Simulation summary

- Cu2Ga4As2SeS3 (space group C2): PBEsol cell volume per atom 20.2 Å³/atom
- alpha-quartz SiO2 (space group P3221): r2SCAN+rVV10 (remark: doubtful: it includes the strain energy of another functional's geometry) enthalpy of formation -3.09 eV atom⁻¹ [experimental value: formation enthalpy -910.94 kJ/mol (alpha, 298 K)]
- ZnGa2SeSTe2 (space group P1), -3% biaxial strain in the (100) plane, other dimensions held: PBEsol frequency of the lowest Γ-point optical mode (negative values denote imaginary frequencies) 65.67 cm-1, one-third of the trace of the high-frequency dielectric tensor 9.595, directionally averaged long-wavelength refractive index 3.098
- Ag2CdSiTe4 (space group I-42m): PET-OMAD-S+D3(BJ) (machine-learned potential) enthalpy of formation 0.00 eV atom⁻¹
- Ga3AlP2Bi2 (space group Amm2, No. 38): r2SCAN cell volume per atom 25.6 Å³/atom
- BaPbSn2F8 (space group Imm2, No. 44): r2SCAN enthalpy of formation -2.85 eV atom⁻¹
- cubic titanium trialuminide: BEEF-vdW mean density of states in a window of roughly ±0.4 eV centred on E_F 0.572 states/eV per atom
- IrSi (space group P4/nmm): r2SCAN frequency of the lowest Γ-point optical mode (negative values denote imaginary frequencies) 88.35 cm-1
- Ga2Al2As3Sb (space group C2), -2% biaxial strain in the (001) plane: HISS frequency of the lowest Γ-point optical mode (negative values denote imaginary frequencies) 84.80 cm-1
- TiNbZn2 (space group P4/mmm), +1% uniaxial strain along [100]: PBEsol+SOC mean density of states in a window of roughly ±0.2 eV centred on E_F 0.687 states/eV per atom, average Fermi velocity 3.734 10⁵ m/s
- MoRu2Ni (space group P-6m2, No. 187), P = 6 GPa: r2SCAN cell volume per atom 13.2 Å³/atom
- MgZnIn2F6 (space group Fm-3m): PET-MAD-S 1.6 (machine-learned potential) cell volume per atom 13.8 Å³/atom
- MgCdHg2S4 (space group Cm, No. 8): SevenNet-l3i5 (machine-learned potential) enthalpy of formation -0.57 eV atom⁻¹
- Mo2RuCu (space group Fm-3m, No. 225): BEEF-vdW (remark: without LO-TO splitting) highest-frequency Γ mode without LO–TO splitting 182 cm-1
- Cs2MgGeCl6 (space group Fm-3m, No. 225): PET-MAD-S 1.6 (machine-learned potential) polycrystalline longitudinal elastic wave velocity v_l 4.079 km s⁻¹, polycrystalline shear wave velocity 2.365 km s⁻¹, θ_D from the mean sound velocity 257.5 K
- Ti5Mo (space group Cmmm), on the lattice of V5Mo: PET-OMat-S (machine-learned potential) frequency of the lowest Γ-point optical mode (negative values denote imaginary frequencies) 87.94 cm-1